Calculated properties

## CoNiAgCu in Pmm2, orthorhombic, +1% uniaxial strain along [001]
PBEsol results
V/N: 12.3 Å3/atom

## CSi5 in R32, rhombohedral, +1% biaxial strain in the (0001) plane
HSE06 results
V/N: 16.4 Å3/atom

## Nb6CuAsP in P-6, hexagonal, +1.2% biaxial strain in the (0001) plane
PET-MAD-S 1.6 (machine-learned potential) results
V/N: 16.7 Å3/atom

## InAl3S4 in P63mc, +3% biaxial strain in the (0001) plane
PET-MAD-S 1.6+D3(BJ) (machine-learned potential) results
V/N: 23.6 Å3/atom